DFT results

Compound & Space group & Case & Functional & Tensile surface stress averaged over directions [N/m] \\
\hline
TeO$_{2}$ & C2, No. 5 & (001) surface, top layer half a plane of O, then O and Te & DFT (r2SCAN) & 1.1 \\
cubic Co$_{2}$NbSn & - & (110) surface, top layer Co$_{2}$NbSn, then Co$_{2}$NbSn & DFT (r2SCAN) & 4.0 \\
Sr$_{2}$W$_{2}$N$_{5}$ & C2/m, No. 12 & (010) surface, top layer Sr$_{2}$W$_{2}$N$_{5}$, then Sr$_{2}$W$_{2}$N$_{5}$ & DFT (r2SCAN) & 1.5 \\
orthorhombic IrSi & - & (100) surface, top layer Si, then 2 Ir & DFT (r2SCAN) & 2.0 \\
MnCu3 & Pm-3m & (111) surface, ending in MnCu3 over MnCu3 & DFT (r2SCAN) & 1.5 \\
Co$_{2}$AlSi & Fm$\bar{3}$m, No. 225 & (110) surface, top layer Co$_{2}$AlSi, then Co$_{2}$AlSi & DFT (r2SCAN) & 3.9 \\
SbSe$_{2}$ & C2/m, No. 12 & (010) surface, top layer SbSe$_{2}$, then SbSe$_{2}$ & r²SCAN+rVV10 & 0.0 \\
BaSrNi$_{4}$Ge$_{2}$ & P$\bar{6}$m2, No. 187 & (0001) surface, top layer half a plane of Ba, then Ni & DFT (r2SCAN) & 0.7 \\
Cu$_{4}$TiTe$_{4}$ & I$\bar{4}$2m, No. 121 & (001) surface, top layer Cu, then 2 Te & DFT (r2SCAN) & -0.1 \\
Sr2NbO3N & Cmcm & (100) surface, ending in O over Sr & DFT (r2SCAN) & 0.7 \\
LaMgGe & P4/nmm, No. 129 & (100) surface, top layer half a plane of LaMgGe, then LaMgGe & DFT (r2SCAN) & 0.9 \\
Ni$_{3}$C & R$\bar{3}$c, No. 167 & (01$\bar{1}$2) surface, top layer half a plane of Ni, then Ni and C & DFT (r2SCAN) & 1.6 \\
HfVGe & I4/mmm, No. 139 & (103) surface, top layer half a plane of V, then Ge & DFT (r2SCAN) & 2.0 \\
Co$_{2}$Pt & C2/m, No. 12 & (100) surface, top layer half a plane of Co, then CoPt & DFT (r2SCAN) & 1.3 \\
8H-SiC & P63mc & (10-10) surface, ending in half a plane of Si2C2 over Si3C3 & DFT (r2SCAN) & 3.1 \\
BaTa$_{2}$O$_{6}$ & Pbam, No. 55 & (110) surface, top layer half a plane of Ba, then O & DFT (r2SCAN) & 1.2 \\